First-principles data

Formula & Method & Remark & Result \\
\hline
H2* ⟶ 2 H* on Mo3Si(110) with Si termination & harmonic transition-state theory on optB88-vdW//rev-vdW-DF2 & the same calculation in rev-vdW-DF2 missed its lab check on barriers & decadic logarithm of the forward rate coefficient in s⁻¹ at 200 °C 9.9; decadic logarithm of the forward rate coefficient in s⁻¹ at 300 °C 10.4; decadic logarithm of the forward rate coefficient in s⁻¹ at 400 °C 10.7; base-10 logarithm of the per-site reverse rate constant in s⁻¹ at 300 °C and unit coverages 13.1; log10 of the reactive uptake coefficient per gas-surface collision at T = 300 °C -2.3 \\
*Mo(NH2)(OH) + *H → *Mo(NH2) + *H2O over Mo/N-terminated β-phase Mo2N(001) & harmonic transition-state theory on r²SCAN+rVV10//rev-vdW-DF2 & the same calculation in rev-vdW-DF2 missed its lab check on barriers; the program warned about an electronic state; a much lower path may exist & log10 of the forward rate constant in s⁻¹ at 200 °C, per site at unit coverages -11.4; log10 of the forward rate constant in s⁻¹ at 300 °C, per site at unit coverages -7.1; log10 of the forward rate constant in s⁻¹ at 400 °C, per site at unit coverages -4.0 \\
SiCl2F2_ad → SiClF2_ad + Cl_ad on TiSi2(021) (C49 phase, Si termination, axes b > c > a) & harmonic transition-state theory on r²SCAN+rVV10//rev-vdW-DF2 & the same calculation in rev-vdW-DF2 missed its lab check on barriers; the saddle is mainly another motion than the bond's breaking & decadic logarithm of the forward rate coefficient in s⁻¹ at 200 °C 6.4; decadic logarithm of the forward rate coefficient in s⁻¹ at 300 °C 7.3; decadic logarithm of the forward rate coefficient in s⁻¹ at 400 °C 8.0; base-10 logarithm of the per-site reverse rate constant in s⁻¹ at 300 °C and unit coverages -2.8; log10 of the reactive uptake coefficient per gas-surface collision at T = 300 °C -6.4 \\
H transfer from adsorbed CH3C(O)CHC(CH2)O to the Ni/Si-terminated NiSi(010) surface (unit cell with b < a < c) to give CH2C(O)CHC(CH2)O* and H* & harmonic transition-state theory on r²SCAN+rVV10//rev-vdW-DF2 & the same calculation in rev-vdW-DF2 missed its lab check on barriers & decadic logarithm of the forward rate coefficient in s⁻¹ at 200 °C 4.3; decadic logarithm of the forward rate coefficient in s⁻¹ at 300 °C 5.7; decadic logarithm of the forward rate coefficient in s⁻¹ at 400 °C 6.8; base-10 logarithm of the per-site reverse rate constant in s⁻¹ at 300 °C and unit coverages 4.8 \\
reaction MoCp(CO)2(NO)* + O* → Mo(CO)2(NO)* + cyclo[CH(O)CHCHCHCH]* on Mo(111) & harmonic transition-state theory on optB88-vdW//rev-vdW-DF2 & the same calculation in rev-vdW-DF2 missed its lab check on barriers; only an estimate, as no saddle converged & log10 of the forward rate constant in s⁻¹ at 200 °C, per site at unit coverages -12.1; log10 of the forward rate constant in s⁻¹ at 300 °C, per site at unit coverages -7.9; log10 of the forward rate constant in s⁻¹ at 400 °C, per site at unit coverages -5.0; base-10 logarithm of the per-site reverse rate constant in s⁻¹ at 300 °C and unit coverages 3.0 \\
the reaction Ru(CO)5* → Ru(CO)4* + CO* on Ru/Si-terminated CsCl-type RuSi(110) & harmonic transition-state theory on optB88-vdW//rev-vdW-DF2 & the same calculation in rev-vdW-DF2 missed its lab check on barriers; it probably has a faster way to split; further bonds break past the saddle & decadic logarithm of the forward rate coefficient in s⁻¹ at 200 °C 9.8; decadic logarithm of the forward rate coefficient in s⁻¹ at 300 °C 10.3; decadic logarithm of the forward rate coefficient in s⁻¹ at 400 °C 10.6; base-10 logarithm of the per-site reverse rate constant in s⁻¹ at 300 °C and unit coverages -3.8; log10 of the reactive uptake coefficient per gas-surface collision at T = 300 °C 0.0 \\
reaction Rh(cyclo[CH2CH2CHCHCH2CHCHCH])(Cp)* → Rh(Cp)* + cyclo[CH2CH2CHCHCH2CHCHCH]* on Rh(111) & harmonic transition-state theory on r²SCAN+rVV10//rev-vdW-DF2 & the same calculation in rev-vdW-DF2 missed its lab check on barriers; a bond is so stretched that an adsorbate may be little more than its pieces; close to its periodic image, so may depend on the cell's size; DFT didn't follow the whole path; the saddle is mainly another motion than the bond's breaking; the slab's lower magnetic state isn't used & decadic logarithm of the forward rate coefficient in s⁻¹ at 200 °C 2.9; decadic logarithm of the forward rate coefficient in s⁻¹ at 300 °C 4.5; decadic logarithm of the forward rate coefficient in s⁻¹ at 400 °C 5.6 \\
the reaction CH3NH* → CH2NH* + H* on Co/Si-terminated CoSi(100) & harmonic transition-state theory on RPBE//rev-vdW-DF2 & - & decadic logarithm of the forward rate coefficient in s⁻¹ at 200 °C 3.0; decadic logarithm of the forward rate coefficient in s⁻¹ at 300 °C 4.6; decadic logarithm of the forward rate coefficient in s⁻¹ at 400 °C 5.8; base-10 logarithm of the per-site reverse rate constant in s⁻¹ at 300 °C and unit coverages 8.3 \\
the reaction SiH3* → SiH2* + H* on Si-terminated TiSi(210) (axes b < c < a) & harmonic transition-state theory on optB88-vdW//rev-vdW-DF2 & the same calculation in rev-vdW-DF2 missed its lab check on barriers & decadic logarithm of the forward rate coefficient in s⁻¹ at 200 °C 10.9; decadic logarithm of the forward rate coefficient in s⁻¹ at 300 °C 11.3; decadic logarithm of the forward rate coefficient in s⁻¹ at 400 °C 11.6; base-10 logarithm of the per-site reverse rate constant in s⁻¹ at 300 °C and unit coverages 11.8 \\
surface reaction SiHCH3(a) → CH3(a) + SiH(a) over Ni-terminated Ni2Si(100) (δ phase, axes b < a < c) & harmonic transition-state theory on r²SCAN+rVV10//rev-vdW-DF2 & the same calculation in rev-vdW-DF2 missed its lab check on barriers & decadic logarithm of the forward rate coefficient in s⁻¹ at 200 °C 1.8; decadic logarithm of the forward rate coefficient in s⁻¹ at 300 °C 3.7; decadic logarithm of the forward rate coefficient in s⁻¹ at 400 °C 5.0; base-10 logarithm of the per-site reverse rate constant in s⁻¹ at 300 °C and unit coverages 8.0 \\
elementary step Ti(CH3)I3* + H* ⟶ TiI3* + CH4* on Al-terminated γ-phase TiAl(110) & harmonic transition-state theory on r²SCAN+rVV10//rev-vdW-DF2 & the same calculation in rev-vdW-DF2 missed its lab check on barriers; the slab's lower magnetic state isn't used & log10 of the forward rate constant in s⁻¹ at 200 °C, per site at unit coverages -3.8; log10 of the forward rate constant in s⁻¹ at 300 °C, per site at unit coverages -0.8; log10 of the forward rate constant in s⁻¹ at 400 °C, per site at unit coverages 1.3; base-10 logarithm of the per-site reverse rate constant in s⁻¹ at 300 °C and unit coverages -2.5 \\
the reaction CH2C(C)CH2* → CH2C(C)CH* + H* on Si-terminated tetragonal MoSi2(112) & harmonic transition-state theory on optB88-vdW//rev-vdW-DF2 & the same calculation in rev-vdW-DF2 missed its lab check on barriers; the surface itself rearranges & decadic logarithm of the forward rate coefficient in s⁻¹ at 200 °C -1.0; decadic logarithm of the forward rate coefficient in s⁻¹ at 300 °C 1.3; decadic logarithm of the forward rate coefficient in s⁻¹ at 400 °C 2.9; base-10 logarithm of the per-site reverse rate constant in s⁻¹ at 300 °C and unit coverages 0.1 \\
reaction Ta(HN(CH3)2)(N(CH3)2)2N* → Ta(N(CH3)2)2N* + HN(CH3)2* on N-terminated ε-TaN(10-11) & harmonic transition-state theory on optB88-vdW//rev-vdW-DF2 & the same calculation in rev-vdW-DF2 missed its lab check on barriers & decadic logarithm of the forward rate coefficient in s⁻¹ at 200 °C 6.5; decadic logarithm of the forward rate coefficient in s⁻¹ at 300 °C 8.0; decadic logarithm of the forward rate coefficient in s⁻¹ at 400 °C 9.0; base-10 logarithm of the per-site reverse rate constant in s⁻¹ at 300 °C and unit coverages -3.4 \\
surface reaction Al(CH3CH(CH3)O)(C2H5)(ads) → Al(CH3CH(CH3)O)(ads) + C2H5(ads) on the Al termination of Al3Ti(110) & harmonic transition-state theory on rev-vdW-DF2 & this method missed its lab check on barriers & decadic logarithm of the forward rate coefficient in s⁻¹ at 200 °C 3.9; decadic logarithm of the forward rate coefficient in s⁻¹ at 300 °C 5.5; decadic logarithm of the forward rate coefficient in s⁻¹ at 400 °C 6.7; base-10 logarithm of the per-site reverse rate constant in s⁻¹ at 300 °C and unit coverages 12.5 \\
the reaction CH3C(C)OH* → CH2C(C)OH* + H* on Ir(211) & harmonic transition-state theory on rev-vdW-DF2 & this method missed its lab check on barriers & decadic logarithm of the forward rate coefficient in s⁻¹ at 200 °C 6.6; decadic logarithm of the forward rate coefficient in s⁻¹ at 300 °C 7.6; decadic logarithm of the forward rate coefficient in s⁻¹ at 400 °C 8.2; base-10 logarithm of the per-site reverse rate constant in s⁻¹ at 300 °C and unit coverages 3.5 \\
loss of a C atom from CNC* to the Co(0001) surface, leaving CN* + C* & harmonic transition-state theory on optB88-vdW//rev-vdW-DF2 & the same calculation in rev-vdW-DF2 missed its lab check on barriers & decadic logarithm of the forward rate coefficient in s⁻¹ at 200 °C 8.9; decadic logarithm of the forward rate coefficient in s⁻¹ at 300 °C 9.7; decadic logarithm of the forward rate coefficient in s⁻¹ at 400 °C 10.3; base-10 logarithm of the per-site reverse rate constant in s⁻¹ at 300 °C and unit coverages 3.4 \\
cyclo[CH2CH2CHCHCH2CHCHCH]* → cyclo[CH2CHCHCHCH2CHCHCH]* + H* on Si-terminated PtSi(011) (b < a < c) & harmonic transition-state theory on RPBE//rev-vdW-DF2 & the surface itself rearranges & decadic logarithm of the forward rate coefficient in s⁻¹ at 200 °C 7.2; decadic logarithm of the forward rate coefficient in s⁻¹ at 300 °C 8.5; decadic logarithm of the forward rate coefficient in s⁻¹ at 400 °C 9.4 \\
the reaction CNC(CH3)NC* + O* → CNC(CH2)NC* + OH* on Ru(0001) & harmonic transition-state theory on rev-vdW-DF2 & this method missed its lab check on barriers & log10 of the forward rate constant in s⁻¹ at 200 °C, per site at unit coverages -2.2; log10 of the forward rate constant in s⁻¹ at 300 °C, per site at unit coverages 0.2; log10 of the forward rate constant in s⁻¹ at 400 °C, per site at unit coverages 1.9; base-10 logarithm of the per-site reverse rate constant in s⁻¹ at 300 °C and unit coverages 8.0 \\
Ti(NH2)Br2(ads) → Ti(NH2)Br(ads) + Br(ads) on TiN(100) with mixed N/Ti termination & harmonic transition-state theory on rev-vdW-DF2 & this method missed its lab check on barriers & decadic logarithm of the forward rate coefficient in s⁻¹ at 200 °C 5.0; decadic logarithm of the forward rate coefficient in s⁻¹ at 300 °C 6.3; decadic logarithm of the forward rate coefficient in s⁻¹ at 400 °C 7.2; base-10 logarithm of the per-site reverse rate constant in s⁻¹ at 300 °C and unit coverages 11.5 \\
CH2NCH* → CH2NC* + H* on the Si-terminated NiSi2(111) surface & harmonic transition-state theory on RPBE//rev-vdW-DF2 & the surface itself rearranges & decadic logarithm of the forward rate coefficient in s⁻¹ at 200 °C 3.6; decadic logarithm of the forward rate coefficient in s⁻¹ at 300 °C 5.5; decadic logarithm of the forward rate coefficient in s⁻¹ at 400 °C 6.8 \\
the reaction CF3C(O)2CHC(O)CF2O* → CF2C(O)CHC(CF3)(O)O* + O* on Cu(111) & harmonic transition-state theory on RPBE//rev-vdW-DF2 & - & decadic logarithm of the forward rate coefficient in s⁻¹ at 200 °C -2.5; decadic logarithm of the forward rate coefficient in s⁻¹ at 300 °C 0.3; decadic logarithm of the forward rate coefficient in s⁻¹ at 400 °C 2.2; base-10 logarithm of the per-site reverse rate constant in s⁻¹ at 300 °C and unit coverages 10.6 \\
Al(CH2CHCH2)I2(ads) → Al(CH2CHCH2)I(ads) + I(ads) on RhAl(110) with mixed Al/Rh termination & harmonic transition-state theory on rev-vdW-DF2 & this method missed its lab check on barriers & decadic logarithm of the forward rate coefficient in s⁻¹ at 200 °C 12.4; decadic logarithm of the forward rate coefficient in s⁻¹ at 300 °C 12.4; decadic logarithm of the forward rate coefficient in s⁻¹ at 400 °C 12.4; base-10 logarithm of the per-site reverse rate constant in s⁻¹ at 300 °C and unit coverages 11.8; log10 of the reactive uptake coefficient per gas-surface collision at T = 300 °C 0.0 \\
the reaction cyclo[CCCCHCH]* → CCHCHCC* on Sc/Si-terminated ScSi(010) (axes c < a < b) & harmonic transition-state theory on optB88-vdW//rev-vdW-DF2 & the same calculation in rev-vdW-DF2 missed its lab check on barriers & decadic logarithm of the forward rate coefficient in s⁻¹ at 200 °C 2.7; decadic logarithm of the forward rate coefficient in s⁻¹ at 300 °C 4.6; decadic logarithm of the forward rate coefficient in s⁻¹ at 400 °C 5.9; 300 °C reverse rate constant, log10(k/s⁻¹) 10.6 \\
CH3N(CH2)CH2CH2N(CH3)CH3* dissociation to CH3N(CH3)CH2CH2NCH3* + CH2* on CoSi2(111)-Si & harmonic transition-state theory on rev-vdW-DF2 & this method missed its lab check on barriers & decadic logarithm of the forward rate coefficient in s⁻¹ at 200 °C 8.0; decadic logarithm of the forward rate coefficient in s⁻¹ at 300 °C 9.0; decadic logarithm of the forward rate coefficient in s⁻¹ at 400 °C 9.7; base-10 logarithm of the per-site reverse rate constant in s⁻¹ at 300 °C and unit coverages 3.2 \\
the reaction CH3C(C)C* → CH2C(C)C* + H* on Ni(111) & harmonic transition-state theory on optB88-vdW//rev-vdW-DF2 & the same calculation in rev-vdW-DF2 missed its lab check on barriers & decadic logarithm of the forward rate coefficient in s⁻¹ at 200 °C -0.8; decadic logarithm of the forward rate coefficient in s⁻¹ at 300 °C 1.5; decadic logarithm of the forward rate coefficient in s⁻¹ at 400 °C 3.2; base-10 logarithm of the per-site reverse rate constant in s⁻¹ at 300 °C and unit coverages 6.7 \\
the reaction CH3CCH2* → CH2CCH2* + H* on Al-terminated RuAl(100) & harmonic transition-state theory on optB88-vdW//rev-vdW-DF2 & the same calculation in rev-vdW-DF2 missed its lab check on barriers & decadic logarithm of the forward rate coefficient in s⁻¹ at 200 °C 0.5; decadic logarithm of the forward rate coefficient in s⁻¹ at 300 °C 2.5; decadic logarithm of the forward rate coefficient in s⁻¹ at 400 °C 3.9; base-10 logarithm of the per-site reverse rate constant in s⁻¹ at 300 °C and unit coverages 3.1 \\
reaction TaH3(Cp)* → TaH2(Cp)* + H* on Si-terminated TaSi2(10-12) & harmonic transition-state theory on r²SCAN+rVV10//rev-vdW-DF2 & the same calculation in rev-vdW-DF2 missed its lab check on barriers; the surface itself rearranges & decadic logarithm of the forward rate coefficient in s⁻¹ at 200 °C 9.1; decadic logarithm of the forward rate coefficient in s⁻¹ at 300 °C 9.8; decadic logarithm of the forward rate coefficient in s⁻¹ at 400 °C 10.4; base-10 logarithm of the per-site reverse rate constant in s⁻¹ at 300 °C and unit coverages 3.9 \\
SiH3Br* dissociation to SiH2Br* + H* at the (110) surface of tungsten & harmonic transition-state theory on r²SCAN+rVV10//rev-vdW-DF2 & the same calculation in rev-vdW-DF2 missed its lab check on barriers; it probably has a faster way to split & decadic logarithm of the forward rate coefficient in s⁻¹ at 200 °C 12.9; decadic logarithm of the forward rate coefficient in s⁻¹ at 300 °C 12.9; decadic logarithm of the forward rate coefficient in s⁻¹ at 400 °C 12.9; base-10 logarithm of the per-site reverse rate constant in s⁻¹ at 300 °C and unit coverages 8.9; log10 of the reactive uptake coefficient per gas-surface collision at T = 300 °C 0.0 \\
cyclo[CH(CH3)CH2CH2CH2CH2]* → cyclo[C(CH3)CH2CH2CH2CH2]* + H* on Pt(111) & harmonic transition-state theory on RPBE//rev-vdW-DF2 & the reactant is unbound in this method, so this means little & decadic logarithm of the forward rate coefficient in s⁻¹ at 200 °C 1.0; decadic logarithm of the forward rate coefficient in s⁻¹ at 300 °C 3.0; decadic logarithm of the forward rate coefficient in s⁻¹ at 400 °C 4.4 \\
CH3NC(CH3)NCH2(ads) → CH3NC(CH3)NCH(ads) + H(ads) on CoAl(110) with mixed Al/Co termination & harmonic transition-state theory on optB88-vdW//rev-vdW-DF2 & the same calculation in rev-vdW-DF2 missed its lab check on barriers & decadic logarithm of the forward rate coefficient in s⁻¹ at 200 °C 12.6; decadic logarithm of the forward rate coefficient in s⁻¹ at 300 °C 13.0; decadic logarithm of the forward rate coefficient in s⁻¹ at 400 °C 13.1; base-10 logarithm of the per-site reverse rate constant in s⁻¹ at 300 °C and unit coverages 7.1; log10 of the reactive uptake coefficient per gas-surface collision at T = 300 °C 0.0 \\
the reaction Sc(CH3CH(CH2)CH3)I2* → ScI2* + CH3CH(CH2)CH3* on Al/Sc-terminated Al3Sc(111) & harmonic transition-state theory on RPBE//rev-vdW-DF2 & the saddle is mainly another motion than the bond's breaking & decadic logarithm of the forward rate coefficient in s⁻¹ at 200 °C 4.1; decadic logarithm of the forward rate coefficient in s⁻¹ at 300 °C 5.5; decadic logarithm of the forward rate coefficient in s⁻¹ at 400 °C 6.5; base-10 logarithm of the per-site reverse rate constant in s⁻¹ at 300 °C and unit coverages 7.9 \\